DFT results

With PBEsol on HSE06 geometries, we obtain for Y substituting for Zr next to an O-site vacancy in ordered Hf$_{0.5}$Zr$_{0.5}$O$_{2}$ (Pc) (polar orthorhombic polymorph, (001) planes occupied alternately by hafnium and zirconium, net charge +2, electron spin 1/2, at the oxygen position averaging 2.11 Å from 1 Hf and 2 Zr, symmetry close to C1) a total net spin on hafnium atoms of -0.02 electrons, a total net spin on oxygen atoms of 1.02 electrons, a total net spin on yttrium atoms of 0.00 electrons and a total net spin on zirconium atoms of -0.01 electrons. With r²SCAN on HSE06 geometries, we obtain for Hf substituting for Zr next to interstitial O in monoclinic zirconium(IV) oxide (P2$_{1}$/c) (q = -1, S = 1/2, approximately C1 symmetry) (remark: this charge is never the stable one) a total net spin on hafnium atoms of -0.01 electrons, a total net spin on oxygen atoms of 1.04 electrons and a total net spin on zirconium atoms of -0.04 electrons. With HSE, we obtain for La substituting for Hf next to Nb substituting for Hf in baddeleyite-type hafnium(IV) oxide (q = +1, S = 1/2, approximately C1 symmetry) a total net spin on hafnium atoms of -0.03 electrons, a total net spin on lanthanum atoms of 0.02 electrons, a total net spin on niobium atoms of 0.00 electrons and a total net spin on oxygen atoms of 1.01 electrons. With DD-PBE0 on HSE06 geometries, we obtain for Si on Hf's site next to Si on Hf's site in HfSiO4 (I41/amd) (charge +3, spin 3/2, about C1 symmetry) a total net spin on hafnium atoms of -0.03 electrons, a total net spin on oxygen atoms of 3.05 electrons and a total net spin on silicon atoms of -0.02 electrons. Calculations on Hf substituting for In next to an In-site vacancy in bixbyite diindium trioxide (Ia$\bar{3}$) (q = -1, S = 1/2, 6-fold and 6-fold coordinated In sites with mean O–In distances of 2.18 and 2.19 Å, approximate C1 symmetry) with HSE (remark: this charge is never the stable one) yield a total net spin on hafnium atoms of 0.00 electrons, a total net spin on indium atoms of -0.02 electrons and a total net spin on oxygen atoms of 1.02 electrons. With HSE, we obtain for Hf on Si's site next to Sn on Si's site in alpha-quartz SiO2 (P3221) (charge +1, spin 1/2, about C1 symmetry) a total net spin on hafnium atoms of -0.01 electrons, a total net spin on oxygen atoms of 1.02 electrons, a total net spin on silicon atoms of 0.00 electrons and a total net spin on tin atoms of -0.01 electrons.